DFT results

Crystal	Space group	System	Theory	Remark	Result	observed
Ag2SiTe3	P21/c	-	WC	doubtful: it includes the strain energy of another functional's geometry	formation enthalpy 0.0 eV per atom	-
Zr₂Mo₃Ge₄(100)	P2₁/c	12.8 Å thick film	vdW-DF2	-	WF 4.4 eV	-
Zr3C2	Immm	-	AM05	-	DOS near EF (about ±0.4 eV) 0.492 states/eV per atom	-
YCuZnAl2	I4mm	neutral Al-on-Y antisite, 25-atom cell, from the pure elements	BLYP	doubtful: it includes the strain energy of another functional's geometry	energy of formation 2.8 eV	-
Cd₂ZnS₂Te	P3m1	-	DFT-r2SCAN	doubtful: the gap is so narrow that the bands may be crossed or inverted	calculated direct gap Eg,dir 0.097 eV	-
FeCoAl2	Pmma	-	PBEsol+DMFT	-	maximum PM-phase persistent d-shell moment 0.505 Bohr magnetons; largest instantaneous d-electron local moment 1.690 Bohr magnetons	-
TaW₃Mo₄(010)	Immm	6.7 Å thick film	DFT-r2SCAN	-	DOS near EF (about ±0.2 eV) 0.900 states/eV per atom	-
TiVCSi	Pmm2	neutral C vacancy, 32-atom cell, from the pure elements	DFT-PBEsol	-	energy of formation 1.3 eV	-
YScAs₂O₈	I-4m2	neutral As(Sc) center, vs. pure elements, 48 atoms/cell	MACE-MPA-0+D3(BJ) (machine-learned potential)	-	energy of formation 7.8 eV	-
GaBiO₄(010)	Cmmm	10.1 Å thick film	PBEsol+D3(BJ)	-	electron affinity (EA) 7.4 eV	-
Co₄GaSe₈(001)	F-43m	5.0 Å thick film	vdW-DF3-opt1	-	DOS near EF (about ±0.2 eV) 0.880 states/eV per atom	-
ordered In₀.₂Al₀.₈P₀.₄As₀.₆	I-4m2	Cd(In) center, sublattice concentration 1/5	r2SCAN+rVV10	doubtful: the moment doesn't fit the electron count, so bands are partly filled on this k-mesh	calculated widest gap in the density of states around EF 1.432 eV; calculated gap between the highest occupied and lowest unoccupied levels 0.000 eV	-
La₂Ni	C2/m	neutral Vac(Ni) center, supercell of 30 atoms	DFT-PBEsol	-	DOS near EF (about ±0.4 eV) 1.221 states/eV per atom	-
Sc₄GeO₈(100)	C2/m	10.1 Å thick film	DFT-HSE06	-	surface energy σ 1.2 J/m²	-
NbOCl₂Br	C2	-	vdW-DF-cx	-	calculated widest gap in the density of states around EF 2.157 eV; calculated gap between the highest occupied and lowest unoccupied levels 2.157 eV	-
Fe₉PtNi₂	P4/mmm	neutral Vac(Fe) center (next to 4 Fe and 4 Ni), supercell of 24 atoms	DFT-r2SCAN	-	DOS near EF (about ±0.4 eV) 0.700 states/eV per atom; spin polarization around the Fermi energy -62.04 %; total spin moment ms of the cell 51.58 Bohr magnetons; largest on-site spin moment 2.964 Bohr magnetons	-
Sb2Te3	-	Pb substituting for Sb in a sheet, 5.56% Pb	DFT (LDA)	-	WF 5.2 eV	-
Rb2WClI2Br3	Fmm2	-	DFT-PBEsol	doubtful: the cell and its end members may not have kept one structure	mixing energy relative to Rb₂WClBr₅ and Rb₂WClI₅ in the I4mm structure 4.726 meV atom⁻¹	-
Pt₅Sn	C2/m	neutral Bᵢ center, 36-atom supercell, Pt-rich conditions	DFT-PBEsol	-	energy of formation -0.1 eV	-
PuBr3	Cmcm	La substituting for Pu, 1 in 6	HSEsol	-	total spin moment ms of the cell 25 Bohr magnetons; largest on-site spin moment 4.817 Bohr magnetons	-
ordered Cs₀.₅K₀.₅NaSe	P4mm	-	DFT-HSE06	-	calculated band gap 2.8 eV	-
BiSeI	P21/m	sheet, 3 layers	rVV10	-	valence band maximum below the vacuum level 6.1 eV	BiSeI (Pnma): ionisation energy = 6.3 eV (approximate, BiOI contamination on sample surface)
Ba₂Sr₈Mg(001)	C2/m	8.7 Å thick film	GAM	-	WF 2.7 eV	-
Pt₂PdCu₃	P4/mmm	neutral Vac(Cu) center (next to 4 Cu, 4 Pd and 4 Pt), supercell of 54 atoms	GAM	-	DOS near EF (about ±0.4 eV) 0.947 states/eV per atom	-